First-principles data

Task: estimate the PET-MAD-S 1.6+D3(BJ) (machine-learned potential) result for C<sub>6</sub>H<sub>4</sub>F<sub>4</sub>Br<sub>2</sub>As<sub>2</sub> in P-1, No. 2.
Answer: wavenumber of the lowest-lying optical phonon at the Brillouin zone centre (negative if imaginary) 28.38 1/cm

Q: What does sX-LDA give for Cd<sub>2</sub>Al in Immm, No. 71?
A: The density of states within about 0.2 eV of the Fermi energy is 0.303 states/eV per atom and the average electron speed at the Fermi level is 13.45 10⁵ m/s.